With r2SCAN+rVV10, we obtain for Cu4 cluster adsorbed on Si(110) with 1 ML H (H to top Si atom ratio of 1:1) (lowest heaped or upright form) a minimum intra-cluster Cu-Cu bond length of 2.30 angstrom, a distance to the nearest surface H atom of 1.60 angstrom, a net Bader charge of the cluster of -0.10 e, a net spin magnetisation of the cluster by Hirshfeld partitioning of 0.0 μ_B and a cluster/support interaction energy with the isolated cluster kept at its adsorbed geometry (positive for attraction) of 3.21 eV.
Calculations on a 6-atom Cu cluster on Ru(0001) (lowest heaped or upright form) with r2SCAN+rVV10 yield a minimum intra-cluster Cu-Cu bond length of 2.32 angstrom, a distance to the nearest surface Ru atom of 2.50 angstrom, a net Bader charge of the cluster of 0.16 e, a net spin magnetisation of the cluster by Hirshfeld partitioning of 0.0 μ_B and a cluster/support interaction energy with the isolated cluster kept at its adsorbed geometry (positive for attraction) of 11.52 eV.
With r2SCAN+rVV10, we obtain for copper cluster (n = 4) on a bare ZrN(100) substrate (lowest flat-lying form) (remark: the flat form isn't level) a minimum intra-cluster Cu-Cu bond length of 2.34 angstrom, a distance to the nearest surface N atom of 1.94 angstrom, a net Bader charge of the cluster of -1.22 e, a net spin magnetisation of the cluster by Hirshfeld partitioning of 0.0 μ_B and a cluster/support interaction energy with the isolated cluster kept at its adsorbed geometry (positive for attraction) of 6.36 eV.
With r2SCAN+rVV10, we obtain for copper cluster containing 3 atoms, supported on tungsten(110) (lowest heaped or upright form) a minimum intra-cluster Cu-Cu bond length of 2.31 angstrom, a distance to the nearest surface W atom of 2.51 angstrom, a net Bader charge of the cluster of -0.47 e, a net spin magnetisation of the cluster by Hirshfeld partitioning of 0.0 μ_B and a cluster/support interaction energy with the isolated cluster kept at its adsorbed geometry (positive for attraction) of 6.63 eV.
With DFT-PBEsol, we obtain for a supported Cu_5 cluster on θ-TaN(0001) terminated by a complete NH layer at the next N positions (lowest flat-lying form) (remark: a lower flat form between the capping groups may have been missed; an idealized termination) a minimum intra-cluster Cu-Cu bond length of 2.28 angstrom, a distance to the nearest surface H atom of 2.20 angstrom, a net Bader charge of the cluster of -0.17 e, a net spin magnetisation of the cluster by Hirshfeld partitioning of 0.0 μ_B and a cluster/support interaction energy with the isolated cluster kept at its adsorbed geometry (positive for attraction) of 0.94 eV.
Calculations on a 3-atom copper cluster on the α-cristobalite SiO2(101) surface functionalized with 4.9 Si-CH3 groups/nm² (lowest heaped or upright form) with r2SCAN+rVV10 yield a minimum intra-cluster Cu-Cu bond length of 2.26 angstrom, a distance to the nearest surface O atom of 1.99 angstrom, a net Bader charge of the cluster of 0.03 e, a net spin magnetisation of the cluster by Hirshfeld partitioning of 0.9 μ_B and a cluster/support interaction energy with the isolated cluster kept at its adsorbed geometry (positive for attraction) of 1.26 eV.
With DFT-PBEsol, we obtain for a cluster of 5 Cu atoms on the clean Ti termination of TiN(111) (lowest flat-lying form) (remark: the slab's magnetism may be an artefact) a minimum intra-cluster Cu-Cu bond length of 2.53 angstrom, a distance to the nearest surface Ti atom of 2.39 angstrom, a net Bader charge of the cluster of -2.74 e, a net spin magnetisation of the cluster by Hirshfeld partitioning of 0.0 μ_B and a cluster/support interaction energy with the isolated cluster kept at its adsorbed geometry (positive for attraction) of 11.95 eV.
With DFT-PBEsol, we obtain for copper cluster (n = 3) on a bare RuO2(110) substrate (lowest heaped or upright form) (remark: the slab's magnetism may be an artefact) a minimum intra-cluster Cu-Cu bond length of 2.27 angstrom, a distance to the nearest surface O atom of 1.86 angstrom, a net Bader charge of the cluster of 0.84 e, a net spin magnetisation of the cluster by Hirshfeld partitioning of 0.0 μ_B and a cluster/support interaction energy with the isolated cluster kept at its adsorbed geometry (positive for attraction) of 5.07 eV.
Calculations on copper cluster (n = 2) on a bare GaAs(110) substrate (lowest flat-lying form) with r2SCAN+rVV10 yield a minimum intra-cluster Cu-Cu bond length of 2.32 angstrom, a distance to the nearest surface As atom of 2.34 angstrom, a net Bader charge of the cluster of 0.23 e, a net spin magnetisation of the cluster by Hirshfeld partitioning of 0.0 μ_B and a cluster/support interaction energy with the isolated cluster kept at its adsorbed geometry (positive for attraction) of 3.89 eV.
Calculations on a supported Cu_5 cluster on surface-fluorinated α-Al2O3(0001) carrying 15.3 bridge-bonded F atoms/nm² (lowest heaped or upright form) with r2SCAN+rVV10 yield a minimum intra-cluster Cu-Cu bond length of 2.28 angstrom, a distance to the nearest surface F atom of 2.12 angstrom, a net Bader charge of the cluster of 0.06 e, a net spin magnetisation of the cluster by Hirshfeld partitioning of 1.0 μ_B and a cluster/support interaction energy with the isolated cluster kept at its adsorbed geometry (positive for attraction) of 0.65 eV.
Calculations on Cu6/Si0.5Ge0.5(100)-(2×1):H (one H per surface dimer atom) (lowest flat-lying form) with r2SCAN+rVV10 (remark: the flat form isn't level) yield a minimum intra-cluster Cu-Cu bond length of 2.28 angstrom, a distance to the nearest surface H atom of 1.62 angstrom, a net Bader charge of the cluster of -0.04 e, a net spin magnetisation of the cluster by Hirshfeld partitioning of 0.0 μ_B and a cluster/support interaction energy with the isolated cluster kept at its adsorbed geometry (positive for attraction) of 5.96 eV.
Calculations on a 4-atom Cu cluster on Ge(100)-(2×1), with one H on each dimer atom (lowest flat-lying form) with r2SCAN+rVV10 (remark: may include a change of the surface itself; the flat form isn't level) yield a minimum intra-cluster Cu-Cu bond length of 2.32 angstrom, a distance to the nearest surface H atom of 1.64 angstrom, a net Bader charge of the cluster of 0.14 e, a net spin magnetisation of the cluster by Hirshfeld partitioning of 0.0 μ_B and a cluster/support interaction energy with the isolated cluster kept at its adsorbed geometry (positive for attraction) of 4.82 eV.
With r2SCAN+rVV10, we obtain for a 2-atom Cu nanocluster on a single-layer 1T-SnS2 nanosheet (lowest flat-lying form) (remark: the flat form isn't level) a minimum intra-cluster Cu-Cu bond length of 2.38 angstrom, a distance to the nearest surface S atom of 2.20 angstrom, a net Bader charge of the cluster of 0.93 e, a net spin magnetisation of the cluster by Hirshfeld partitioning of 0.0 μ_B and a cluster/support interaction energy with the isolated cluster kept at its adsorbed geometry (positive for attraction) of 3.86 eV.
With r2SCAN+rVV10, we obtain for a 2-atom Cu cluster on bare monoclinic ZrO2(-111) (lowest flat-lying form) a minimum intra-cluster Cu-Cu bond length of 2.27 angstrom, a distance to the nearest surface O atom of 1.97 angstrom, a net Bader charge of the cluster of 0.11 e, a net spin magnetisation of the cluster by Hirshfeld partitioning of 0.0 μ_B and a cluster/support interaction energy with the isolated cluster kept at its adsorbed geometry (positive for attraction) of 2.72 eV.